ωB97X-D3(BJ) run on gaseous Al(GeH3)Cl2⁺, doublet, cation of: dichloro(germyl)aluminium finished: Al Hirshfeld charge = 0.64 e, Hirshfeld charge on the germyl ligand = 0.46 e, q_Hirshfeld per Cl atom = -0.05 e, Hirshfeld spin density on Al = 0.27, Hirshfeld spin population on the germyl ligand = 0.56, Hirshfeld spin population per Cl atom = 0.09
ωB97X-D3(BJ) run on gaseous AlCl(OiPr)⁺, singlet, rearranged, cation of: chloro(isopropoxo)aluminium finished: Al Hirshfeld charge = 0.83 e, Cl Hirshfeld charge = -0.04 e
ωB97X-D3(BJ) run on gaseous AlMe(PH3)⁺, doublet, cation of: methyl(phosphine)aluminium finished: Al Hirshfeld charge = 0.58 e, total Hirshfeld charge of the methyl group = -0.05 e, Hirshfeld fragment charge q(phosphine) = 0.47 e, Hirshfeld spin density on Al = 0.74, CH3 spin population (Hirshfeld) = 0.14, Hirshfeld spin on the phosphine ligand = 0.12
ωB97X-D3(BJ) run on gaseous AlOF2⁻, singlet, anion of: difluorooxoaluminium finished: Al Hirshfeld charge = 0.51 e, O Hirshfeld charge = -0.76 e, q_Hirshfeld per F atom = -0.38 e
ωB97X-D3(BJ) run on gaseous AlCl2(NH3)⁺, singlet, cation of: amminedichloroaluminium finished: Al Hirshfeld charge = 0.70 e, q_Hirshfeld per Cl atom = -0.09 e, net Hirshfeld charge on coordinated NH₃ = 0.47 e
ωB97X-D3(BJ) run on gaseous AlCl3(py)⁺, doublet, cation of: trichloro(pyridine)aluminium finished: Al Hirshfeld charge = 0.49 e, lowest Cl Hirshfeld atomic charge = -0.14 e, most positive Hirshfeld charge on a single Cl atom = 0.06 e, Hirshfeld charge on the pyridine ligand = 0.51 e, Hirshfeld spin density on Al = 0.01, least positive Hirshfeld spin population of any chlorine atom = 0.00
ωB97X-D3(BJ) run on gaseous AlMe(Me-amd)⁺, singlet, cation of: (N,N'-dimethylacetamidinato)(methyl)aluminium finished: Al Hirshfeld charge = 0.79 e, total Hirshfeld charge of the methyl group = -0.05 e, Hirshfeld charge on the N,N'-dimethylacetamidinato ligand = 0.26 e
ωB97X-D3(BJ) run on gaseous AlH3(thf), name: trihydrido(tetrahydrofuran)aluminium finished: Al Hirshfeld charge = 0.27 e, Hirshfeld charge on each terminal H atom bonded to the central Al = -0.19 e, Hirshfeld charge on the tetrahydrofuran ligand = 0.32 e
ωB97X-D3(BJ) run on gaseous AlBr⁺, doublet, cation of: aluminium monobromide finished: Al Hirshfeld charge = 0.91 e, Br Hirshfeld charge = 0.09 e, Hirshfeld spin density on Al = 0.81, Hirshfeld spin density on Br = 0.20
ωB97X-D3(BJ) run on gaseous AlCl(OH)⁻, singlet, anion of: chloro(hydroxo)aluminium finished: Al Hirshfeld charge = -0.15 e, Cl Hirshfeld charge = -0.47 e, Hirshfeld charge on the hydroxyl group = -0.38 e
ωB97X-D3(BJ) run on gaseous Al(MeCp)Me⁺, singlet, cation of: methyl(methylcyclopentadienyl)aluminium finished: Al Hirshfeld charge = 0.65 e, q_Hirshfeld(MeCp) = 0.37 e, total Hirshfeld charge of the methyl group = -0.02 e
ωB97X-D3(BJ) run on gaseous AlMe2(iBu)⁺, doublet, cation of: isobutyldimethylaluminium finished: Al Hirshfeld charge = 0.64 e, Hirshfeld charge on each CH3 ligand = -0.07 e, Hirshfeld charge on the isobutyl ligand = 0.50 e, Hirshfeld spin density on Al = 0.13, Hirshfeld fragment spin population per methyl ligand = 0.05, Hirshfeld spin population on the isobutyl ligand = 0.77
ωB97X-D3(BJ) run on gaseous AlMe3(NMe3)⁺, doublet, cation of: trimethyl(trimethylamine)aluminium finished: Al Hirshfeld charge = 0.52 e, least positive Hirshfeld group charge among the methyl ligands = -0.13 e, most positive methyl ligand charge (Hirshfeld) = 0.24 e, Hirshfeld charge on the trimethylamine ligand = 0.49 e, Hirshfeld spin density on Al = 0.12, Hirshfeld spin population per methyl ligand (minimum value) = 0.04
ωB97X-D3(BJ) run on gaseous AlH(NCO), name: hydrido(isocyanato)aluminium finished: Al Hirshfeld charge = 0.45 e, H Hirshfeld charge = -0.14 e, Hirshfeld charge on the isocyanato ligand = -0.31 e, Hirshfeld spin density on Al = 0.80, Hirshfeld spin density on H = 0.12, Hirshfeld spin population on the isocyanato ligand = 0.08
ωB97X-D3(BJ) run on gaseous AlMe3(OH2), name: aquatrimethylaluminium finished: Al Hirshfeld charge = 0.45 e, least positive Hirshfeld group charge among the methyl ligands = -0.25 e, most positive methyl ligand charge (Hirshfeld) = -0.23 e, Hirshfeld charge on the aqua ligand = 0.27 e
ωB97X-D3(BJ) run on gaseous AlH(NHMe)⁺, singlet, cation of: hydrido(methylamido)aluminium finished: Al Hirshfeld charge = 1.00 e, q_Hirshfeld(terminal H on central Al) = -0.04 e, Hirshfeld charge on the methylamido ligand = 0.03 e
ωB97X-D3(BJ) run on gaseous AlMe2(NSi2H6)⁻, doublet, anion of: (disilylamido)dimethylaluminium finished: Al Hirshfeld charge = 0.16 e, Hirshfeld charge on each CH3 ligand = -0.32 e, Hirshfeld charge on the disilylamido ligand = -0.53 e, Hirshfeld spin density on Al = 0.72, Hirshfeld fragment spin population per methyl ligand = 0.09, Hirshfeld spin population on the disilylamido ligand = 0.11
ωB97X-D3(BJ) run on gaseous Al(OAc)⁺, doublet, cation of: (acetato)aluminium finished: Al Hirshfeld charge = 0.92 e, Hirshfeld charge on the acetato ligand = 0.08 e, Hirshfeld spin density on Al = 0.86, Hirshfeld spin population on the acetato ligand = 0.14
ωB97X-D3(BJ) run on gaseous AlH(SH)⁺, singlet, cation of: hydrido(sulfanyl)aluminium finished: Al Hirshfeld charge = 0.93 e, q_Hirshfeld(terminal H on central Al) = -0.04 e, Hirshfeld partial charge of the hydrosulfido ligand = 0.11 e
ωB97X-D3(BJ) run on gaseous AlH2(NiPr2)⁺, doublet, cation of: (diisopropylamido)dihydridoaluminium finished: Al Hirshfeld charge = 0.57 e, Hirshfeld charge on each terminal H atom bonded to the central Al = -0.12 e, Hirshfeld charge on the diisopropylamido ligand = 0.67 e, Hirshfeld spin density on Al = 0.03, Hirshfeld spin population on each terminal H atom bonded to the central Al = 0.01, Hirshfeld spin population on the diisopropylamido ligand = 0.94
ωB97X-D3(BJ) run on gaseous AlHMe2, name: hydridodimethylaluminium (DMAH) finished: Al Hirshfeld charge = 0.56 e, q_Hirshfeld(terminal H on central Al) = -0.17 e, Hirshfeld charge on each CH3 ligand = -0.19 e
ωB97X-D3(BJ) run on gaseous AlBr3(CO), name: tribromo(carbonyl)aluminium finished: Al Hirshfeld charge = 0.35 e, q_Hirshfeld per Br atom = -0.18 e, q_Hirshfeld(CO) = 0.21 e
ωB97X-D3(BJ) run on gaseous AlH2F, name: fluorodihydridoaluminium finished: Al Hirshfeld charge = 0.61 e, q_Hirshfeld per H atom = -0.15 e, F Hirshfeld charge = -0.31 e
ωB97X-D3(BJ) run on gaseous Al(NH2)3⁺, doublet, cation of: triamidoaluminium finished: Al Hirshfeld charge = 0.75 e, minimum Hirshfeld fragment charge q(NH₂) of one amido ligand = -0.08 e, highest net Hirshfeld charge of any amide (NH2) ligand = 0.40 e, Hirshfeld spin density on Al = 0.03, lowest spin population (Hirshfeld) on an individual amido ligand = 0.05, highest Hirshfeld spin population ρ_spin on a single NH₂ ligand = 0.89